| formula | symmetry | system | functional | remark | result |
|---|---|---|---|---|---|
| 2 H added to a Si vacancy near the interface of a-SiO₂ deposited on a-InGaZnO₄ | - | 1.8 Å into the a-SiO₂ from interface 1 | r²SCAN | one site in one model; includes a wider rearrangement of the stack; an unsure charge correction; not checked against measurements | H binding energy, positive when bound, referenced to 2 separate H_i 4.1 Å into a-SiO₂, E_F at the CBM of a-InGaZnO₄ 4.72 eV |
| β-Si3N4(0001) with 6.0 F and 6.0 NH per nm² | - | Cl atom (bonded to Ta; Cl-Ta 2.24 Å) of intact adsorbed TaCl5, coverage 0.67 per nm² | r2SCAN on r2SCAN+rVV10 geometries | - | ground-state q_Bader(Cl) -0.45 e; Cl Bader charge (core-hole state, incl. hole charge) 0.15 e; change in adsorbate Bader electron population from the ground state to the core-hole state (overestimates electron transfer) 0.09 |
| InSb (F-43m) with Cd on 6.25% of the In sites (9.0×10²⁰ cm⁻³) | - | periodic array of neutral dopants, at the undoped r2SCAN+rVV10 lattice, no spin-orbit coupling | HSE06 on r2SCAN geometries | not checked against measurements | depth of the Fermi level below the VBM (pristine host, same hole density, compensating jellium) 0.316 eV |
| shorted FeCAP made of (001)-oriented Pca21 HfO₂ and Re(0001) electrodes | - | abrupt-interface single-domain slab with 8 cation planes, film lattice imposed in plane on hcp Re, zero of polarization at cubic fluorite | PBEsol on r2SCAN+rVV10 geometries | the same calculation in HSE06 missed its lab check; the electrode is strained by up to 5.3% | E_C − E_F at the interface that the polarisation points away from 1.25 eV; electron SBH at the interface on the head side of the polarization vector 2.51 eV; E_F − E_V at the interface that the polarisation points away from 3.21 eV; hole SBH at the interface on the head side of the polarization vector 1.95 eV |
| N at the Σ9 (114)[1-10] symmetric tilt grain boundary in fcc Cu | - | interstitial, 3.69 solute atoms per nm² | r2SCAN + Landauer transport | this method missed its lab check on pure metals' clean boundaries; a lower structure may exist; may not be converged | impurity-induced excess boundary resistance (resistance × area) 0.312 fΩ m²; specific resistance (resistance × area) 0.430 fΩ m²; mean probability of electron backscattering at the interface 32.7 %; G/A (Landauer) 0.7620 ×10¹⁵ S/m² |
| gaseous Mo(CO)5 | - | name: pentacarbonylmolybdenum | r2SCAN-D4//ωB97X-D3(BJ) | - | adiabatic electron affinity EA_ad 2.14 eV |
| GeSi3 | P-4m2 | Ti on Ge's site, an ordered alloy, in the growth that favours it most, with chemical potentials relative to the elements of -1.66 eV for Ti and 0 eV for Ge | r2SCAN with HSE06 band edges | not checked against measurements | defect formation energy at the valence band maximum (q = -1) 4.64 eV |
| boron nitride | F-43m, #216 | N-site C adjacent to N-site C (C_N–C_N), charge -1, spin 1/2, about C2v symmetry, nucleus: B with 1 C at 1.56 Å and 3 N at 1.57 to 1.58 Å, 1.56 Å from the atom with the most spin, mean of 4 alike | r2SCAN on HSE06 geometries | - | ¹¹B quadrupolar coupling constant C_Q -1.73 MHz; net spin within the atom's Voronoi cell -0.004 electrons |
| amorphous In-Ga oxide (In:Ga = 1:2) | - | Ga atom (neighbours O at 1.84, 1.86 and 1.88 Å; nearest metal Ga at 3.01 Å; 2.94 Å from the defect) with the most spin in its sphere at an O vacancy holding one H (charge 0; as H on metal; the missing O was bonded to 1 In and 2 Ga; nearest metals Ga at 1.8 Å, In at 2.2 Å, Ga at 2.3 Å, Ga at 3.3 Å and Ga at 3.7 Å) | HSE06 on r2SCAN geometries | not checked against measurements; a learned potential made the glass; this method's Ga and In couplings were 30 to 70% too small in two measured radicals; the isotropic part lacks core polarization; this form is never the stable one in HSE06 | isotropic ⁶⁹Ga hyperfine interaction A_iso 2557 MHz; ⁶⁹Ga principal HFCC (smallest in magnitude) 2478 MHz; ⁶⁹Ga hyperfine principal value (intermediate in magnitude) 2479 MHz; ⁶⁹Ga HFC tensor principal value of greatest magnitude 2715 MHz |
| hydrogen interstitial (H_i) in a-In-Sn-Zn-O with In:Sn:Zn = 4:1:1 | - | mean over samples | DD-PBE0 | a learned potential made the glass; the activation energy is too high, to judge by measurements on In-Ga-Zn oxides | long-range diffusion barrier relative to the most stable site, q = +1 1.35 eV |
| amorphous InGaZnO_x (In/Ga/Zn molar ratio 1/4/1) | - | In atom (neighbours O at 2.03, 2.09, 2.14, 2.24 and 2.46 Å; nearest metal Ga at 3.19 Å; 2.17 Å from the defect) at an O vacancy with one H 2.3 Å away (charge 0; as H on metal; the missing O was bonded to 1 In and 2 Ga; the metals nearest to the vacant site are Ga at 1.7 Å, Ga at 2.0 Å, In at 2.2 Å, Zn at 3.1 Å and Ga at 3.2 Å) | r²SCAN | not checked against measurements; a learned potential made the glass; this method's Ga and In couplings were 30 to 70% too small in two measured radicals; the isotropic part lacks core polarization; this form is never the stable one in HSE06 | ¹¹⁵In Fermi contact hyperfine coupling 215 MHz; principal ¹¹⁵In hyperfine coupling constant of least magnitude 207 MHz; intermediate-magnitude principal value of the ¹¹⁵In hyperfine tensor 208 MHz; strongest principal hyperfine coupling to the indium-115 nucleus 230 MHz |
| Si dangling bond backed by three C near the nitrided SiO₂/4H-SiC interface on the polar faces | - | 0.7 Å into the 4H-SiC from interface 1, the Si face, (0001), of 4H-SiC against nitrided SiO2, total charge 0, reaction: Si-H + HF → Si-F + H2 | HISS | one path at one site in one model; not checked against measurements | activation barrier in the forward direction 1.88 eV |
| amorphous InGaZnO_x (In/Ga/Zn molar ratio 2/1/3) | - | Ga atom (bonded to 4 O; 3.85 Å from the defect) at an O vacancy (charge 0; the missing O was bonded to 2 In and 1 Zn; nearest metals In at 1.7 Å, In at 2.2 Å, Zn at 2.4 Å, In at 3.0 Å and In at 3.1 Å) | HSE06 on r2SCAN geometries | such values missed their lab check; a learned potential made the glass | ⁷¹Ga quadrupole coupling C_Q (eQV_zz/h) 12.1 MHz |
| the aqueous oxidation of the Ge-Si bond of GeH2(SiH3)-SiH3 (a cluster model of SiGe) by H2O2 | - | no further explicit waters, etchant at 1 mol/L, one-step oxidation | ωB97M-V/C-PCM//B3LYP-D4 | this method missed its lab check | Gibbs free energy of association of the separated reactants into the reactant complex at 25 °C 33.5 kJ mol⁻¹; Gibbs energy of activation Δ‡G at 25 °C referenced to the separated reactants (Ge–O and Si–O bond making, Ge–Si and O–O bond breaking) 169.0 kJ mol⁻¹; Gibbs energy ΔG of the post-reactive complex relative to the reactants at infinite separation (25 °C) -404.6 kJ mol⁻¹ |
| reaction Cu(P(CH3)3)(Cp)* → Cu(Cp)* + P(CH3)3* on Al-terminated θ-CuAl2(001) precovered with 6.6 CH3 per nm² | - | 1.83 nm² of surface per periodic cell | RPBE//rev-vdW-DF2 | the surface itself rearranges; the layer rearranges into a higher form than its reference, and a lower one may exist; the reactant is unbound in this method, so this means little | forward activation barrier from the adsorbed reactant 2.49 eV |
| diamond (carbon) | - | N substitutional adjacent to a Sn substitutional (N_C–Sn_C), charge -1, atom: C with 3 C at 1.48 to 1.54 Å and 1 Sn at 2.32 Å, 2.2 Å from the defect | PBEsol ΔSCF on r2SCAN geometries | such values missed their lab check; one k-point can split like atoms by about 0.3 eV | ΔBE(C 1s) vs. defect-free bulk -3.56 eV |
| monoclinic HfO2 | P21/c | Y on Hf's site next to Zr on Hf's site, charge +1, spin 1, about C1 symmetry, nucleus: Zr with 7 O at 2.00 to 2.27 Å, part of the defect, 3.65 Å from the atom with the most spin | DD-PBE0 on HSE06 geometries | - | net spin within the atom's Voronoi cell -0.001 electrons |
| the reaction SiClCH3* → SiCH3* + Cl* on Si/Ti-terminated Ti5Si3(0001) | - | - | harmonic transition-state theory on optB88-vdW//rev-vdW-DF2 | the same calculation in rev-vdW-DF2 missed its lab check on barriers; the program warned about an electronic state; the barrier may be too low, as DFT didn't follow the whole path; the saddle is mainly another motion than the bond's breaking | lg(k_fwd/s⁻¹) at 200 °C 11.5; lg(k_fwd/s⁻¹) at 300 °C 11.8; lg(k_fwd/s⁻¹) at 400 °C 12.1; lg(k_rev/s⁻¹) at 300 °C, site-normalised, unit coverages 2.7 |
| Al₂O₃(0001) (α phase, bare surface) | - | band of the symmetric Mo-F stretch of F bonded to Mo (mixed with the Al-O stretch of O bonded to three Al and Mo; one mode per cell) at the reacting site after the step MoF6 → MoF5* + F*, cell covering 1.4 square nanometres | rev-vdW-DF2 | not checked against measurements; the product may have lower forms; less sure, as it couples to atoms that were held | IR band intensity per simulation cell (electric field along the surface normal) 0.1 km/mol |
| ordered Ga₀.₁₂₅Al₀.₈₇₅N | Cm, #8 | interstitial Pt atom (Ptᵢ), alloy with an ordered atomic arrangement | r²SCAN | - | closest platinum–nitrogen distance, charge state +4 2.09 Å; closest platinum–nitrogen distance, charge state +3 2.15 Å; closest platinum–nitrogen distance, charge state +2 1.90 Å; closest platinum–nitrogen distance, charge state +1 1.95 Å; closest platinum–nitrogen distance, charge state 0 1.99 Å; closest platinum–nitrogen distance, charge state -1 2.02 Å |
| HF adsorbed on Si-terminated Mo₃Si(110) precovered with 17.7 F per nm² | - | 1.35 nm² of surface per periodic cell | rev-vdW-DF2 | the surface itself rearranges | d(F–H) in the adsorbate 0.94 Å |
| bare Al(100) following bromine adsorption, 6.3 × 10¹⁴ cm⁻² Br added | - | simulation cell with a 1.27 nm² cross-section parallel to the surface | r2SCAN+rVV10 | a rebuilt layer, which a real surface needn't reach | mean Bader charge on the unmodified surface, lifted Al bonded to 1 added Br 0.00 e; avg. d(Al–Al) of intact backbonds before modification (lifted surface Al bound to 1 added Br) 2.820 Å; avg. d(Al–Al) of intact backbonds after modification (lifted surface Al bound to 1 added Br) 2.707 Å |
| single Ni atom adsorbed on a free-standing 2H-WS₂ monolayer at +4% biaxial strain | - | - | r2SCAN+rVV10 | not checked against measurements | defect formation energy in the neutral charge state, with the Ni chemical potential set by fcc Ni 1.71 eV |
| interstitial H near the interface of GeO2 on Ge(001) | - | 7.7 Å into the Ge from interface 2, bonded to 2 Ge at charge +1, bonded to 1 Ge at charge -1, Fermi level at the VBM of Ge, against H2 molecules | HSE | one site in one model; not checked against measurements | formation energy (q = +1) 1.25 eV; formation energy (q = 0) 1.71 eV |